First-principles data

According to HISS, a (001)-oriented ScMoO₄F surface [#12] (14.8 Å thick) has a calculated smallest direct gap of 6.167 eV. At the r²SCAN level, a 2D sheet of MnAsS₄ [#12] (1L) shows a density of states N(E) averaged over approximately EF ± 0.2 eV of 0.165 states/eV per atom, a spin polarization P close to the Fermi level of 0.51 % and a largest local magnetic moment (spin contribution) of 2.790 Bohr magnetons. According to LDA, a B-for-Al substitution (B_{Al}) (site 6 of 6) in Al₆PAsSb₄ [#1] (site fraction 1/24) (remark: doubtful: it includes the strain energy of another functional's geometry) has a substitution energy E_sub of 2.2 eV. At the N12 level, TiSn₃S₄Se₄ [#6] shows a calculated E_gap (HOMO-LUMO) of 0.000 eV. At the OFR2 level, a neutral Se vacancy defect (Vac_{Se}) (site 5 of 5) in MgZn₆Se₅Te₂ [#160] (42-atom supercell, elemental reference states) (remark: doubtful: it includes the strain energy of another functional's geometry) shows a ΔEf of 4.0 eV. According to HISS, a (110)-oriented Rb₂TeO₂F₄ surface [#12] (15.6 Å thick) has a calculated smallest direct gap of 6.234 eV. At the GGA-PBEsol level, Au substituting for Pt in HfRhPtZn [I-4m2] (1 in 8) shows a substitution energy E_sub of 1.1 eV. According to GGA-PBEsol, a neutral Ti vacancy defect (Vac_{Ti}) (site 1 of 2) in Ti₄CuGaN₂ [#187] (supercell of 32 atoms) has a density of states N(E) averaged over approximately EF ± 0.4 eV of 0.597 states/eV per atom. According to LDA, a sheet of In2SeS (remark: doubtful: it includes the strain energy of another functional's geometry) has a formation enthalpy of -0.5 eV/atom. According to r²SCAN, a Sr-for-Ba substitution (Sr_{Ba}) in Ba₂CaF₆ [#71] (site fraction 1/8) has a substitution energy E_sub of -0.2 eV. According to DD-r2SCANH, a Br-for-S substitution (Br_{S}) (site 6 of 7) in Ag₄CdGe₂S₇ [#9] (site fraction 1/14) has a calculated largest gap near EF of 1.187 eV, a calculated E_gap (HOMO-LUMO) of 1.187 eV, a cell spin magnetic moment of 1 Bohr magnetons and a largest local magnetic moment (spin contribution) of 0.250 Bohr magnetons. According to r2SCAN+rVV10+SOC, a (11-20)-oriented MgPb₃S₄ surface [#166] (6.1 Å thick) (remark: doubtful: it includes the strain energy of another functional's geometry) has a surface formation energy of 0.7 J/m². At the LDA level, a (11-20)-oriented Ga₃N₂P surface [#156] (8.5 Å thick) shows an ionisation energy of 5.1 eV. According to r2SCAN+SOC, neutral antisite Ti on the W sublattice (Ti_{W}) (next to 4 Ta, 3 Ti and 1 W) in TiTaW₂ [#164] (supercell of 36 atoms) has a density of states N(E) averaged over approximately EF ± 0.4 eV of 1.015 states/eV per atom. According to HSE06, a Mo-for-Al substitution (Mo_{Al}) in Zr₃AlC₂ MAX phase [#194] (site fraction 1/6) (remark: doubtful: it includes the strain energy of another functional's geometry) has a substitution energy E_sub of 2.6 eV. At the r²SCAN level, Mg substituting for Nb (12-fold site) in Nb3B2 [P4/mbm] (1 in 18) shows a lattice parameter along the a axis of 6.196 Å, a unit-cell parameter c of 3.300 Å, an avg. dopant–NN distance (12 neighbors) of 2.741 Å and a relative change in mean atomic volume of -0.134 %. According to r²SCAN, LiMgSc8Ag2Zn4 [P2/m] has a density of states N(E) averaged over approximately EF ± 0.4 eV of 0.817 states/eV per atom and a ΔH_mix relative to MgSc₄AgZn₂ (R-3m) and LiSc₄AgZn₂ (R-3m) of -0.256 meV atom⁻¹. At the r²SCAN level, NaAgF4 [I4/mcm] shows a lattice parameter along the a axis of 5.473 Å and a unit-cell parameter c of 10.42 Å. In experiments on NaAgF4 (I4/mcm), a = 5.54, c = 10.56 Å (KBrF4 type, X-ray powder diffraction). According to PET-MAD-S 1.6 (machine-learned potential), Cu₄ScInAl₂Se₈ [#38] has a formation enthalpy of -0.8 eV/atom. According to r2SCAN+D3(BJ), a (001)-oriented Ti₅In₆ surface [#71] (6.6 Å thick) has a surface formation energy of 1.7 J/m². According to vdW-DF-cx, neutral antisite Sn on the Ge sublattice (Sn_{Ge}) (site 9 of 13) in ordered Sn₀.₁₂₅Ge₀.₈₁₂₅Si₀.₀₆₂₅ [#156] (48-atom supercell, elemental reference states) (remark: doubtful: it includes the strain energy of another functional's geometry) has a ΔEf of 0.3 eV. At the rev-vdW-DF2 level, the (110) surface of RuCuZn2 [Fm-3m] (6.2 Å film) (remark: doubtful: the average over energy may be far from the value at the Fermi level itself, and can even change the other way) shows a density of states N(E) averaged over approximately EF ± 0.2 eV of 0.714 states/eV per atom. At the LDA level, D019 TiCo₃ shows a net magnetization of 0.0 Bohr magnetons per atom. At the HSE06 level, a Sb-for-Se substitution (Sb_{Se}) (site 5 of 5) in ordered GaTe₀.₃₇₅Se₀.₆₂₅ [#156] (6.67% Sb-doped) shows a calculated largest gap near EF of 0.616 eV and a calculated E_gap (HOMO-LUMO) of 0.000 eV.